Computed values

monoclinic Co₂Pt₅Ni₅ (C2/m), neutral Nᵢ center, 36 atoms per supercell by optPBE-vdW → DOS within ~0.4 eV of EF 1.351 states/eV per atom, spin polarisation in the vicinity of the Fermi level -36.72 %, largest local spin magnetic moment μ_spin 1.861 Bohr magnetons
tetragonal BaYMn₄P₄ (P4/mmm), neutral Ba_{Y} center, 40 atoms per supercell by HSEsol → DOS within ~0.4 eV of EF 0.407 states/eV per atom, spin polarisation in the vicinity of the Fermi level -8.42 %, total magnetization of the cell 56.18 Bohr magnetons, largest local spin magnetic moment μ_spin 3.466 Bohr magnetons